crystal & symmetry & method & result \\
\hline
InNZr2 & #166 & DFT (r2SCAN) & ω_p (E ∥ a) 4.0 eV; c-axis plasma frequency 3.8 eV \\
AlB2-type scandium diboride & - & DFT (r2SCAN) & Sc c-axis RMS displacement at 298 K 0.054 Å; u_rms,⊥c(Sc, 298 K) 0.051 Å; B c-axis RMS displacement at 298 K 0.065 Å; u_rms,⊥c(B, 298 K) 0.058 Å \\